First-principles data

According to RPBE, a nitrogen interstitial in bcc wolfram (in the lowest-energy configuration along its migration path) (remark: the same calculation in PBEsol missed its lab check) has a trace of the relaxation volume tensor of 7.8 Å3.
According to HSE06 hybrid DFT, B on Si's site in HfSiO4 [I41/amd] (with the pure elements as reservoirs) (remark: not checked against measurements) has a formation energy with the Fermi level at midgap of 1.99 eV, a favored charge state for the Fermi level at the gap center of -1 e, a formation energy in the +2 charge state with the Fermi level at the valence band maximum of 2.94 eV, a formation energy in the +1 charge state with the Fermi level at the valence band maximum of 3.38 eV, a formation energy in the 0 charge state with the Fermi level at the valence band maximum of 4.43 eV and a formation energy in the -1 charge state with the Fermi level at the valence band maximum of 5.60 eV.
At the RPBE//r2SCAN+rVV10 level, the reaction AsH3(g) → AsH2* + H* (dissociative adsorption; AsH2 goes to the Ga atom and H to the As atom) at two bonded surface atoms (bare Ga and bare As) on bare Al0.5Ga0.5As(110) surface (1.36 nm² simulation cell) (remark: r2SCAN+rVV10 missed its lab check on barriers; one random arrangement of the alloy) shows a transition-state energy relative to the adsorbed state of 1.19 eV, a transition state energy with respect to the isolated reactants of 1.14 eV and an energy barrier of the reverse step of 1.23 eV.
At the DD-RSH-CAM level, a platinum interstitial in carbon (C) [Fd-3m, cubic] shows a Pt–C nearest-neighbour bond length for charge +2 of 1.81 Å, a Pt–C nearest-neighbour bond length for charge +1 of 1.81 Å, a Pt–C nearest-neighbour bond length for charge 0 of 1.81 Å, a Pt–C nearest-neighbour bond length for charge -1 of 1.82 Å and a Pt–C nearest-neighbour bond length for charge -2 of 1.83 Å.
At the r2SCAN meta-GGA level, an isolated [100] wire in vacuum, 0.78 nm in diameter, of zirconium(III) nitride (ZrN) [Fm-3m, cubic] (periodic Zr9N9 cell of 18 atoms, current parallel to the wire, at 300 K) (remark: not checked against measurements) shows a ballistic electrical conductance for a chemical potential shift of -0.2 eV of 4.95 G₀, a ballistic electrical conductance for a chemical potential shift of -0.1 eV of 6.17 G₀, a ballistic electrical conductance for a chemical potential shift of +0.1 eV of 5.97 G₀ and a ballistic electrical conductance for a chemical potential shift of +0.2 eV of 7.99 G₀.
At the DFT (PBEsol) level, rutile TiO2 with 2 Ga for Ti and 2 interstitial H in 8 formula units (lowest arrangement found, stress-free, space group P1) (remark: not checked against measurements) shows a min. optical phonon freq. at Γ (26 atoms/cell, no NAC) of 90 cm-1 and a highest Γ-point optical phonon frequency (26-atom cell, without LO-TO splitting) of 3162 cm-1.
According to r2SCAN+rVV10, a Si atom (in C2H6Si; bonded to 2 C, and to 2 O of the surface) of the adsorbed product of the step O-H* + O-SiMe2(NMe2)* → (O)2SiMe2* + HNMe2 (earlier: SiMe2(NMe2)2 binds at O-H and loses NMe2 as HNMe2) on non-crystalline InGaZnO4 carrying 6.9 OH per nm² of surface (surface coverage 0.86 nm⁻²) (remark: one small patch, and a learned potential made the glass; the surface is metastable, as it has a lower form; the product may have lower forms) has a shortest Si–C bond length of 1.86 Å, a d_max(Si–C) of 1.88 Å, an adsorbate–substrate bond distance d(Si–O) of 1.64 Å and a z coordinate relative to the highest non-hydrogen atom of the slab without adsorbate of 0.4 Å.
According to HSE06 hybrid DFT, Cu on Si's site in 4H-SiC [P63mc] (in its lowest form at each charge) (remark: a doubtful electronic state; not checked against measurements) has a (-1/-2) charge transition level above the VBM at -1.5% hydrostatic volume change of 1.975 eV, a (-1/-2) charge transition level above the VBM at +1.5% hydrostatic volume change of 1.932 eV, a thermodynamic transition level ε(-1/-2) relative to the valence band maximum under -2% biaxial strain in the (001) plane of 2.014 eV, a (-1/-2) charge transition level above the VBM at -1% strain under uniaxial stress along [100], most favorable defect orientation of 1.875 eV and a (-1/-2) charge transition level above the VBM at +1% strain under uniaxial stress along [100], most favorable defect orientation of 1.852 eV.
At the B2GP-PLYP-D3(BJ)//ωB97X-D3(BJ) level, the gas-phase dissociative electron attachment e⁻ + Si(O)Me → SiMe⁻ + O (remark: not checked against measurements) shows a thermodynamic threshold energy at 0 K of 5.37 eV.
At the rev-vdW-DF2 level, adsorbed CHOH on the Si-terminated (011) surface of MnP-type RhSi (axis convention b < a < c) shows a q_ads (Bader) of -0.61 e, a change in work function due to adsorption of one adsorbate per 1.58 nm² of 0.03 eV and a highest harmonic vibrational frequency of the adsorbate of 3356 cm-1.
According to ωB97M-V//ωB97X-D3(BJ), the gas-phase dissociative electron attachment e⁻ + AlF3(CO) → AlF3⁻ + CO (remark: not checked against measurements) has a thermodynamic threshold energy at 0 K of -0.26 eV.
At the r2SCAN+rVV10//rev-vdW-DF2 level, the Hf(NH3)Cl2* fragmentation step giving HfCl2* + NH3* on a HfN(100) slab with an Hf/N mixed termination (remark: the same calculation in rev-vdW-DF2 missed its lab check; the program warned about an electronic state) shows a reaction barrier measured from the adsorbed reactant of 0.91 eV.
According to detailed balance with unit sticking on r2SCAN+rVV10//rev-vdW-DF2, Ni(CH2CHCH2)2 adsorbed on Ni/Si-terminated NiSi(111) (remark: the same calculation in rev-vdW-DF2 missed its lab check on binding energies) has a common logarithm of the desorption rate coefficient k_des in s⁻¹ at 200 °C of -18.9, a common logarithm of the desorption rate coefficient k_des in s⁻¹ at 300 °C of -12.5 and a common logarithm of the desorption rate coefficient k_des in s⁻¹ at 400 °C of -7.9.
According to r2SCAN on HSE06 geometries, Mn on Ga's site in wurtzite GaN [P63mc] (charge +2, spin 1, about C3v symmetry, nucleus: Ga with 4 N at 1.94 to 1.97 Å, 6.08 Å from the atom with the most spin, mean of 6 alike) (remark: the isotropic part lacks core polarization; in a test radical the isotropic part was over 25% off the all-electron value) has a ⁶⁹Ga isotropic hyperfine coupling of 1.41 MHz and a b(⁶⁹Ga) (axial hf term, A∥ = a + 2b) of 0.08 MHz.
According to RPBE + dilute-defect thermodynamics, a tungsten monovacancy in pentatungsten trisilicide (W5Si3) [I4/mcm, tetragonal] (Wyckoff multiplicity 4, site symmetry -42m) (remark: the same calculation in r2SCAN missed its lab check on diffusion in compounds) has an effective formation energy at 300 °C in the stoichiometric crystal of 0.36 eV, an apparent defect formation energy at 300 °C, 0.2 at.% excess Si of 0.00 eV and an apparent defect formation energy at 300 °C, 0.2 at.% excess W of 0.49 eV.
According to r2SCAN+rVV10//rev-vdW-DF2, cyclo-CH2CH2CH2CHCHCH adsorbed on Ir(111) (remark: the same calculation in rev-vdW-DF2 missed its lab check) has an E_f (vs. CH4(g), H2(g)) of 4.12 eV.